compound	space group	case	theory	remark	result	measured
tantalum vanadium niobium sulfide TaVNb<sub>2</sub>S<sub>8</sub>	-	two-dimensional structure	WC	-	electronic DOS in a window of about ±0.2 eV centered on the Fermi energy 0.570 states/eV per atom; maximum local spin moment 1.058 μB	-
intermetallic Cu<sub>3</sub>In<sub>5</sub>	No. 6	-1% biaxial strain in the (001) plane	PBE	-	electronic DOS in a window of about ±0.2 eV centered on the Fermi energy 0.345 states/eV per atom	-
tantalum tungsten carbide TaWC<sub>2</sub>	No. 166	+2.4% uniaxial strain along [1-100], other dimensions held	rev-vdW-DF2	doubtful: the k-mesh, or the interpolation on it, may be too coarse	electronic DOS in a window of about ±0.2 eV centered on the Fermi energy 0.393 states/eV per atom	-
Te (tellurium)	No. 221	-1.5% biaxial strain in the (110) plane	PBEsol	-	electronic DOS in a window of about ±0.2 eV centered on the Fermi energy 0.555 states/eV per atom; mean in-plane stress (negative in compression) -1.257 GPa	-
intermetallic YAg<sub>2</sub>	No. 139	-	PBE	-	electronic DOS in a window of about ±0.2 eV centered on the Fermi energy 0.430 states/eV per atom; avg. Fermi velocity v<sub>F</sub> 5.564 10⁵ m/s; isotropically averaged Drude plasma energy 4.452 eV; intraband plasma frequency ω<sub>p</sub> (E ∥ ab) 4.588 eV; ω<sub>p</sub> ∥ c 4.169 eV; direction-averaged resistivity scaling figure of merit (ρ<sub>0λ</sub>) 16.38 10⁻¹⁶ Ω m²	-
In<sub>3</sub>NAs<sub>2</sub>	No. 156	-	r²SCAN	-	electronic DOS in a window of about ±0.2 eV centered on the Fermi energy 0.107 states/eV per atom	-
L12 Pt<sub>3</sub>Mn	-	-	PBEsol	-	electronic DOS in a window of about ±0.2 eV centered on the Fermi energy 0.832 states/eV per atom; avg. Fermi velocity v<sub>F</sub> 3.819 10⁵ m/s; DOS spin polarization near E<sub>F</sub> 29.80 %; maximum local spin moment 3.597 μB	ordered moment 3.6 μB (Cu3Au type, for Mn, 77 K, neutron diffraction and magnetization)
barium lead oxide Ba<sub>3</sub>PbO	No. 221	on the lattice of Sr3PbO	r2SCAN+rVV10	-	electronic DOS in a window of about ±0.2 eV centered on the Fermi energy 0.127 states/eV per atom	-
TaWIr3Cu	R3m	-	LDA	-	electronic DOS in a window of about ±0.2 eV centered on the Fermi energy 0.858 states/eV per atom	-
B<sub>4</sub>N<sub>3</sub>As	No. 44	-	GFN1-xTB (tight binding)	-	electronic DOS in a window of about ±0.2 eV centered on the Fermi energy 0.133 states/eV per atom	-
EuS (europium sulphide)	No. 225	-	PBE	doubtful	electronic DOS in a window of about ±0.2 eV centered on the Fermi energy 0.144 states/eV per atom; DOS spin polarization near E<sub>F</sub> 87.59 %	-
CsCl-type AuLu	-	-	PBE	-	electronic DOS in a window of about ±0.2 eV centered on the Fermi energy 0.492 states/eV per atom; avg. Fermi velocity v<sub>F</sub> 7.160 10⁵ m/s	-